Calculated properties

We ran DFT-PBEsol on Rh$_2$PtCu$_3$ [Amm2, #38] and found that its E$_f$ is 0.04 eV per atom.